Simulation summary

1. monoclinic Bi₂InGaO₆ (space group P2₁/c): r2SCAN C11 251 GPa, C12 129 GPa, C13 130 GPa, C22 216 GPa, C23 117 GPa, C33 242 GPa
2. monoclinic Sr₃In₂Ga₄ (space group C2/m): r2SCAN C11 69.2 GPa, C12 22.2 GPa, C13 26.5 GPa, C22 103 GPa, C23 23.8 GPa, C33 79.2 GPa
3. orthorhombic Ca₂MnAlO₅ (space group Ima2): r2SCAN+U C44 72.8 GPa, C55 66.5 GPa, C66 78.4 GPa
4. trigonal Hf₃TiIn₂C₂ (space group P3m1): r2SCAN C11 293 GPa, C12 67.6 GPa, C13 63.5 GPa, C33 261 GPa, C44 90.0 GPa, C14 2.4 GPa
5. rhombohedral Zr₂PSe₂ (space group R-3m): r2SCAN+rVV10 C11 154 GPa, C12 37.7 GPa, C13 16.8 GPa, C33 58.4 GPa, C44 16.7 GPa, C14 -5.9 GPa
6. Mg5CdO6 (space group C2/m): r2SCAN C11 316 GPa, C12 91.7 GPa, C13 77.7 GPa, C22 316 GPa, C23 75.0 GPa, C33 329 GPa
7. Ca3Te2Se (space group Immm): r2SCAN+rVV10 C11 83.8 GPa, C12 15.6 GPa, C13 36.0 GPa, C22 102 GPa, C23 15.7 GPa, C33 83.6 GPa
8. triclinic Ge₇Si₂₅ (space group P1): r2SCAN C24 0.0 GPa, C25 -0.1 GPa, C26 0.0 GPa, C34 0.0 GPa, C35 -0.1 GPa, C36 0.1 GPa